Calculated properties

amorphous ternary oxide containing gallium and zinc in a mole ratio of 5 to 1, O atom (bonded to 2 Ga and 1 Zn at 1.82 to 2.00 Å), quenched sample no. 1, free of defects; r2SCAN with semicore states (remark: such values missed their lab check; a learned potential made the glass); C_Q (e²qQ/h) of ¹⁷O: 5.46 MHz
a-SiO2 surface terminated by 4.1 Si-CH3 nm⁻², MoCl5 adsorbed, A = 1.45 nm², P = 10 Pa; transition-state theory on r2SCAN+rVV10 (remark: not checked against measurements; one patch of a glass that a learned potential made; the slab may have a lower form); log10 of the equilibrium fractional coverage by the intact molecule at 250 °C, ignoring reactions: -8.6
rutile SnO2 in P42/mnm, Er on Sn's site, charge -1; PBEsol (partly with r2SCAN force constants) + T-matrix (remark: not checked against measurements; the defect's scattering is probably a little low; a weak resonance can come from the cell's size); resonant frequency of phonon–defect scattering: 1.9 THz
amorphous mixed oxide of indium, gallium and zinc in the atomic proportions 1:4:1, O atom (bonded to 2 Ga and 1 Zn; 2.66 Å from the defect) at interstitial H (charge -1; as H on metal; nearest metals Ga at 1.5 Å, Zn at 1.7 Å, Ga at 2.9 Å, Ga at 3.3 Å and Ga at 3.4 Å); r2SCAN meta-GGA (remark: not checked against measurements; a learned potential made the glass; usually not the lowest form at this charge; without the cell's charged background, about 0.2 eV higher per unit of positive charge; with the core hole its sign may differ); O 1s BE shift (initial state only) vs. mean O BE of the defect-free film: -0.02 eV; initial-state O 1s core-level binding energy shift relative to the same atom in the defect-free structure: -0.19 eV